At the transition-state theory on RPBE with PBEsol's prefactor level, a Ni monomer on Ru(10-10) (remark: the same calculation in r2SCAN+rVV10 missed its lab check on barriers; the program warned about an electronic state; the slab's magnetism may be an artefact) shows an adatom hop rate per path along the easy diffusion direction at 25 °C of 1.2e+07 s⁻¹, an adatom hop rate per path along the easy diffusion direction at 100 °C of 1.6e+08 s⁻¹, an adatom hop rate per path along the easy diffusion direction at 250 °C of 3e+09 s⁻¹ and an adatom hop rate per path along the easy diffusion direction at 400 °C of 1.5e+10 s⁻¹. According to transition-state theory on PBEsol with r²SCAN+rVV10's prefactor, a single B adatom on Ta(110) (remark: the same calculation in r2SCAN+rVV10 missed its lab check on barriers) has an adatom hop rate per path along the easy diffusion direction at 25 °C of 9.6e-06 s⁻¹, an adatom hop rate per path along the easy diffusion direction at 100 °C of 0.038 s⁻¹, an adatom hop rate per path along the easy diffusion direction at 250 °C of 490 s⁻¹ and an adatom hop rate per path along the easy diffusion direction at 400 °C of 94000 s⁻¹. At the transition-state theory on PBEsol with r²SCAN+rVV10's prefactor level, one Ru adatom on the Ag(111) surface biaxially compressed by 3% (remark: not checked against measurements; only a scale, as the barrier is under 3 kT) shows an adatom hop rate per path along the easy diffusion direction at 25 °C of 5.7e+11 s⁻¹, an adatom hop rate per path along the easy diffusion direction at 100 °C of 7e+11 s⁻¹, an adatom hop rate per path along the easy diffusion direction at 250 °C of 8.9e+11 s⁻¹ and an adatom hop rate per path along the easy diffusion direction at 400 °C of 1e+12 s⁻¹. At the transition-state theory on r²SCAN+rVV10 level, a single Co adatom on N-covered Cu(100) (θ_N = 0.25 ML) (remark: not checked against measurements; the adatom is metastable, as it's lower once it enters or rearranges the surface; the added element's arrangement is assumed; the prefactor is assumed, and may be tenfold off) shows an adatom hop rate per path along the easy diffusion direction at 25 °C of 2.5e+08 s⁻¹, an adatom hop rate per path along the easy diffusion direction at 100 °C of 2.4e+09 s⁻¹, an adatom hop rate per path along the easy diffusion direction at 250 °C of 3.4e+10 s⁻¹ and an adatom hop rate per path along the easy diffusion direction at 400 °C of 1.6e+11 s⁻¹. At the transition-state theory on RPBE with r²SCAN+rVV10's prefactor level, a Zr monomer on Ir(100) (remark: the same calculation in r2SCAN+rVV10 missed its lab check on barriers) shows an adatom hop rate per path along the easy diffusion direction at 25 °C of 3.2e-05 s⁻¹, an adatom hop rate per path along the easy diffusion direction at 100 °C of 0.080 s⁻¹, an adatom hop rate per path along the easy diffusion direction at 250 °C of 590 s⁻¹ and an adatom hop rate per path along the easy diffusion direction at 400 °C of 83000 s⁻¹. At the transition-state theory on RPBE with r²SCAN+rVV10's prefactor level, a Ge monomer on Mo(211) (remark: the same calculation in r2SCAN+rVV10 missed its lab check on barriers) shows an adatom hop rate per path along the easy diffusion direction at 25 °C of 260000 s⁻¹, an adatom hop rate per path along the easy diffusion direction at 100 °C of 6.6e+06 s⁻¹, an adatom hop rate per path along the easy diffusion direction at 250 °C of 2.6e+08 s⁻¹ and an adatom hop rate per path along the easy diffusion direction at 400 °C of 2.1e+09 s⁻¹. According to transition-state theory on PBEsol, Ti adatom on Ti(0001), 3% biaxial compression (remark: not checked against measurements; the search for paths was incomplete; the clean slab's structure differs between functionals; the prefactor is assumed, and may be tenfold off; only a scale, as the barrier is under 3 kT) has an adatom hop rate per path along the easy diffusion direction at 25 °C of 3.7e+12 s⁻¹, an adatom hop rate per path along the easy diffusion direction at 100 °C of 5.2e+12 s⁻¹, an adatom hop rate per path along the easy diffusion direction at 250 °C of 8.2e+12 s⁻¹ and an adatom hop rate per path along the easy diffusion direction at 400 °C of 1.1e+13 s⁻¹. According to transition-state theory on r²SCAN+rVV10 with PBEsol's prefactor, a Hf monomer on Rh(111) (remark: this method missed its lab check on barriers; the slab's magnetism may be an artefact) has an adatom hop rate per path along the easy diffusion direction at 25 °C of 5.4e+06 s⁻¹, an adatom hop rate per path along the easy diffusion direction at 100 °C of 6.9e+07 s⁻¹, an adatom hop rate per path along the easy diffusion direction at 250 °C of 1.3e+09 s⁻¹ and an adatom hop rate per path along the easy diffusion direction at 400 °C of 6.4e+09 s⁻¹. According to transition-state theory on RPBE with PBEsol's prefactor, a single Rh adatom on Hf(0001) (remark: the same calculation in r2SCAN+rVV10 missed its lab check on barriers; the slab's magnetism may be an artefact) has an adatom hop rate per path along the easy diffusion direction at 25 °C of 8.9e+06 s⁻¹, an adatom hop rate per path along the easy diffusion direction at 100 °C of 1.1e+08 s⁻¹, an adatom hop rate per path along the easy diffusion direction at 250 °C of 2.1e+09 s⁻¹ and an adatom hop rate per path along the easy diffusion direction at 400 °C of 1.1e+10 s⁻¹.